With r2SCAN, we obtain for La$_{2}$RhAu$_{3}$Al$_{4}$ (P-4m2, tetragonal) an average La Bader charge of 1.60 e, an average Rh Bader charge of -1.76 e, an average Au Bader charge of -2.62 e and an average Al Bader charge of 1.60 e.
Calculations on Sc2Ni3Zn (P63/mmc) with r2SCAN yield a spectral extent of optical hyperbolicity of 0.00 eV and a mean interband ε″ (800–2500 nm) of 42.
With r2SCAN, we obtain for HfTi5C3 (C2/m) an optical reflectivity R at 450 nm of 43 %, an optical reflectivity R at 550 nm of 43 %, an optical reflectivity R at 633 nm of 41 % and an optical reflectivity R at 650 nm of 41 %.
With r2SCAN, we obtain for Y$_{8}$Ge$_{5}$Te (I-4, tetragonal) a formation energy from the elements of -1.05 eV per atom.
With r2SCAN+U shifted to the HSE06 gap, we obtain for Ca$_{2}$NiMnO$_{6}$ (P312, trigonal) a refractive index perpendicular to the c axis at 589 nm of 2.21 and a n$_{c}$(589 nm) of 2.56.
Calculations on BaTbMn$_{2}$O$_{6}$ (Cmmm, orthorhombic) with r2SCAN+U yield a Bader volume averaged over Ba sites of 20.1 Å3, a Bader volume averaged over Tb sites of 13.5 Å3, a Bader volume averaged over Mn sites of 7.0 Å3 and a Bader volume averaged over O sites of 11.3 Å3.
Calculations on Ti$_{6}$Ga$_{5}$Al (C2/m, monoclinic) with r2SCAN yield a ρλ along the worst axis of 13.5 ×10⁻¹⁶ Ω m².
With r2SCAN, we obtain for Sc2PdAl3 (R-3m) an optical reflectivity R at 450 nm of 44 %, an optical reflectivity R at 550 nm of 55 %, an optical reflectivity R at 633 nm of 58 % and an optical reflectivity R at 650 nm of 60 %.
With HSE06, we obtain for RaTa$_{2}$O$_{6}$ (Pbam, orthorhombic) a theoretical smallest direct band-gap energy E$_{g}$,dir of 4.94 eV, a theoretical fundamental gap including spin–orbit effects of 4.29 eV and a theoretical lowest direct bandgap including spin-orbit interaction of 4.83 eV.
Calculations on Ba2Sr2BiSbO (I4mm) with r2SCAN+rVV10 shifted to the HSE06 gap yield a refractive index perpendicular to the c axis at 589 nm of 3.23 and a n$_{c}$(589 nm) of 3.28.
With r2SCAN, we obtain for FeNi$_{3}$P$_{2}$ (Ibam, orthorhombic) a rigidity modulus of 68.8 GPa, a tensile modulus of 186 GPa, a Poisson's ratio of 0.35, a density of 7.30 g/cm^3, a bulk modulus B of 202 GPa and a universal anisotropy factor A$_{U}$ of 0.53.
Calculations on Rb2ThTeO6 (Fm-3m) with HSE06 yield a theoretical electronic band gap of 4.82 eV.
With HSE06, we obtain for SrGaCmO$_{4}$ (I4mm, tetragonal) a theoretical smallest direct band-gap energy E$_{g}$,dir of 4.99 eV and a theoretical fundamental gap including spin–orbit effects of 4.66 eV.
Calculations on YNi$_{2}$Al$_{2}$ (I4/mmm, tetragonal) with r2SCAN yield a volume-specific absorption cross-section σ$_{abs}$/V of a small sphere in H₂O (400–700 nm) of 23 μm²/μm³ and a volume-specific absorption cross-section σ$_{abs}$/V of a small sphere in H₂O (700–1350 nm) of 5.2 μm²/μm³.
Calculations on Y$_{3}$SbSe$_{2}$ (P-3m1, trigonal) with r2SCAN+rVV10 yield a number of electrons in occupied 4d states per Y atom of 2.1, a number of electrons in occupied 5s states per Sb atom of 1.5, a centroid of the occupied Sb 5s PDOS (E$_{F}$ = 0) of -9.93 eV, a number of electrons in occupied 5p states per Sb atom of 3.9, a centroid of the occupied Sb 5p PDOS (E$_{F}$ = 0) of -2.98 eV and a number of electrons in occupied 4p states per Se atom of 4.6.
Calculations on FeRhAu (Cmcm) with r2SCAN yield an absorptive part of the interband relative permittivity at 3 eV of 18 and an absorptive part of the interband relative permittivity at 5 eV of 5.5.
With r2SCAN+rVV10, we obtain for SrAg$_{2}$SnBr$_{6}$ (R-3, rhombohedral) a cell volume per atom of 31.2 Å³ per atom.
With r2SCAN, we obtain for EuTl$_{3}$ (P6$_{3}$/mmc, hexagonal) a g(E$_{F}$) of 0.68 per eV per atom.
Calculations on AgCuAsO$_{4}$ (I-4, tetragonal) with HSE06 yield a largest magnitude of the magnetisation integrated over one Cu-centred atomic sphere of 0.76 μ_B.
With r2SCAN, we obtain for SrZn$_{3}$ (Pnma, orthorhombic) an absorptive part of the interband relative permittivity at 0.5 eV of 97, an absorptive part of the interband relative permittivity at 0.75 eV of 63, an absorptive part of the interband relative permittivity at 1 eV of 49, an absorptive part of the interband relative permittivity at 1.25 eV of 38, an absorptive part of the interband relative permittivity at 1.5 eV of 22 and an absorptive part of the interband relative permittivity at 2 eV of 13.
With r2SCAN, we obtain for Y$_{3}$RuAl$_{3}$ (C2/m, monoclinic) a L* of 77, an a* value of 0.00, a CIELAB b* of 2 and a chroma in the CIE L*a*b* colour space of 2.
With r2SCAN, we obtain for SrNiAlSi2 (I-4m2) a reflection dip wavelength λ$_{dip}$ of 460 nm and a reflectivity at the bottom of the spectral dip of 42 %.
Calculations on PtS (P4$_{2}$/m, tetragonal) with r2SCAN yield an electron DOS mass m$_{de}$ of 0.72 m_e, an effective conduction band density of states (300 K) of 1.5e+19 cm^-3, a spacing of the two lowest CBs of 1.57 eV, an effective mass of a hole (m*$_{h}$) of 1.0 m_e, a m$_{dh}$* of 3.4 m_e and an effective valence band density of states (300 K) of 1.6e+20 cm^-3.
Calculations on Ba$_{2}$TaO$_{4}$ (I4/mmm, tetragonal) with r2SCAN yield a ρλ along the worst axis of 35.1 ×10⁻¹⁶ Ω m².